Simulation summary

Cr3Pd2 intermetallic (C2/m, no. 12) by DFT (r2SCAN) → plasma frequency 3.46 eV, rms Fermi velocity 3.38 ×10⁵ m/s, resistivity times mean free path 15.3 ×10⁻¹⁶ Ω m², lowest plasma frequency 3.00 eV, highest plasma frequency 3.67 eV, resistivity times mean free path along best axis 13.3 ×10⁻¹⁶ Ω m²
BaCa2Zn intermetallic (Immm, no. 71) by DFT (r2SCAN) → plasma frequency 2.83 eV, rms Fermi velocity 3.82 ×10⁵ m/s, resistivity times mean free path 25.8 ×10⁻¹⁶ Ω m², lowest plasma frequency 2.62 eV, highest plasma frequency 3.02 eV, resistivity times mean free path along best axis 24.1 ×10⁻¹⁶ Ω m²
Sr4IrCl3 (strontium iridium chloride) (P2/c, no. 13) by r2SCAN+rVV10 → plasma frequency 0.68 eV, rms Fermi velocity 2.33 ×10⁵ m/s, resistivity times mean free path 294 ×10⁻¹⁶ Ω m², lowest plasma frequency 0.25 eV, highest plasma frequency 1.09 eV, resistivity times mean free path along best axis 125 ×10⁻¹⁶ Ω m²
Ba8Au4Zn intermetallic (C2/m, no. 12) by DFT (r2SCAN) → plasma frequency 1.65 eV, rms Fermi velocity 2.42 ×10⁵ m/s, resistivity times mean free path 47.4 ×10⁻¹⁶ Ω m², lowest plasma frequency 1.42 eV, highest plasma frequency 1.78 eV, resistivity times mean free path along best axis 41.2 ×10⁻¹⁶ Ω m²
UFe5Si3 (uranium iron silicide) (P4/mmm, no. 123) by DFT (r2SCAN) → plasma frequency 3.72 eV, rms Fermi velocity 3.29 ×10⁵ m/s, resistivity times mean free path 13.8 ×10⁻¹⁶ Ω m², lowest plasma frequency 3.37 eV, highest plasma frequency 3.89 eV, resistivity times mean free path along best axis 13.7 ×10⁻¹⁶ Ω m²
Ce2VCdAs2O2 (P-4m2, no. 115) by DFT (r2SCAN) → plasma frequency 1.18 eV, rms Fermi velocity 1.49 ×10⁵ m/s, resistivity times mean free path 59.2 ×10⁻¹⁶ Ω m², lowest plasma frequency 0.51 eV, highest plasma frequency 1.40 eV, resistivity times mean free path along best axis 44.6 ×10⁻¹⁶ Ω m²
CaLaY2Co (P4/mmm) by DFT (r2SCAN) → plasma frequency 2.26 eV, rms Fermi velocity 2.46 ×10⁵ m/s, resistivity times mean free path 26.0 ×10⁻¹⁶ Ω m², lowest plasma frequency 2.12 eV, highest plasma frequency 2.33 eV, resistivity times mean free path along best axis 25.8 ×10⁻¹⁶ Ω m²
Ca3Ga2 intermetallic (P4/mbm, no. 127) by DFT (r2SCAN) → plasma frequency 3.55 eV, rms Fermi velocity 4.43 ×10⁵ m/s, resistivity times mean free path 19.4 ×10⁻¹⁶ Ω m², lowest plasma frequency 2.35 eV, highest plasma frequency 5.18 eV, resistivity times mean free path along best axis 10.8 ×10⁻¹⁶ Ω m²
BaSr3Zn2 (C2/m) by DFT (r2SCAN) → plasma frequency 1.68 eV, rms Fermi velocity 2.63 ×10⁵ m/s, resistivity times mean free path 58.5 ×10⁻¹⁶ Ω m², lowest plasma frequency 0.83 eV, highest plasma frequency 2.56 eV, resistivity times mean free path along best axis 30.2 ×10⁻¹⁶ Ω m²
Ca12AgZn6 intermetallic (Im-3, no. 204) by DFT (r2SCAN) → plasma frequency 2.24 eV, spin polarisation of current 15 %
Y3Al3Si (Imm2) by DFT (r2SCAN) → plasma frequency 2.76 eV, rms Fermi velocity 3.92 ×10⁵ m/s, resistivity times mean free path 26.1 ×10⁻¹⁶ Ω m², lowest plasma frequency 1.59 eV, highest plasma frequency 3.48 eV, resistivity times mean free path along best axis 17.2 ×10⁻¹⁶ Ω m²
LaYGaGe (lanthanum yttrium gallium germanide) (Amm2, no. 38) by DFT (r2SCAN) → plasma frequency 2.38 eV, rms Fermi velocity 3.53 ×10⁵ m/s, resistivity times mean free path 33.4 ×10⁻¹⁶ Ω m², lowest plasma frequency 1.13 eV, highest plasma frequency 3.75 eV, resistivity times mean free path along best axis 14.2 ×10⁻¹⁶ Ω m²
ScHfZn2 intermetallic (P4/mmm, no. 123) by DFT (r2SCAN) → plasma frequency 3.50 eV, rms Fermi velocity 3.68 ×10⁵ m/s, resistivity times mean free path 16.2 ×10⁻¹⁶ Ω m², lowest plasma frequency 3.29 eV, highest plasma frequency 3.61 eV, resistivity times mean free path along best axis 15.4 ×10⁻¹⁶ Ω m²
BaLa2Ir intermetallic (R3m, no. 160) by DFT (r2SCAN) → plasma frequency 1.78 eV, rms Fermi velocity 2.78 ×10⁵ m/s, resistivity times mean free path 46.5 ×10⁻¹⁶ Ω m², lowest plasma frequency 1.16 eV, highest plasma frequency 2.02 eV, resistivity times mean free path along best axis 37.2 ×10⁻¹⁶ Ω m²
Sm7Rh3 (P63mc) by DFT (r2SCAN) → plasma frequency 1.20 eV, rms Fermi velocity 1.35 ×10⁵ m/s
BaN (barium nitride) (P-1, no. 2) by r2SCAN+rVV10 → plasma frequency 2.55 eV, rms Fermi velocity 3.71 ×10⁵ m/s, resistivity times mean free path 29.5 ×10⁻¹⁶ Ω m², lowest plasma frequency 0.84 eV, highest plasma frequency 3.91 eV, resistivity times mean free path along best axis 13.0 ×10⁻¹⁶ Ω m²